Calculated properties

We ran PBEsol on Nb$_{4}$Fe$_{4}$Ru$_{4}$Al$_{3}$Ga (P$\bar{4}$3m, #215) and found that its theoretical energy band gap is 0.00 eV.
We ran HSEsol on TiMoTaC$_{3}$ (P3m1, #156) (-1% strain applied along the [0001] axis) and found that its theoretical energy band gap is 0.00 eV.
When 8H-SiC (applied [11$\bar{2}$0]–[1$\bar{1}$00] shear of +1.8%) is calculated with CAM-B3LYP, the theoretical energy band gap is 5.75 eV. As measured, unstrained SiC (8H, P63mc) has a band gap of 2.86 eV (indirect, exciton gap).
We ran HSE06 on CrPt$_{2}$In (P4/mmm, #123) and found that its theoretical energy band gap is 0.00 eV.
When C$_{4}$H$_{10}$N$_{2}$O$_{4}$ (Pccn, #56) is calculated with MS0, the theoretical energy band gap is 5.77 eV.
When Lu$_{2}$Fe$_{2}$O$_{3}$Se$_{2}$ (I4/mmm, #139) (keeping the Pr$_{2}$Fe$_{2}$O$_{3}$Se$_{2}$ lattice) is calculated with HSE06 (remark: doubtful), the theoretical energy band gap is 1.27 eV.
When La$_{4}$Co$_{4}$AlGa (C2, #5) is calculated with HSE06 (remark: doubtful: it relaxed to a cell whose proportions differ from the given one's by over 8%), the theoretical energy band gap is 0.00 eV.
We ran CAM-B3LYP on CsCdCl2Br (P4/mmm) and found that its theoretical energy band gap is 5.27 eV.